GeTiO4 in Pmmm was studied in rigid-ion Morse (force field), where its Voigt–Reuss–Hill shear modulus equals 145.9 GPa and its Young's modulus (Voigt–Reuss–Hill average) equals 367.1 GPa.